formula; case; method; remark; EB(Co 2p3/2) (EF = 0, calibrated to one experimental line) [eV]
bare Co(0001); "surface Co atom (bonded to 9 Co, and to C of the adsorbate; level with the adsorbate-free surface's top heavy atom; one of 2 alike) beside intact adsorbed C2H4, coverage 1.19 per nm²"; r²SCAN ΔSCF on r²SCAN+rVV10 geometries; "its calibration, in a metal, may not carry over; about the mean of a spin-split line"; 778.33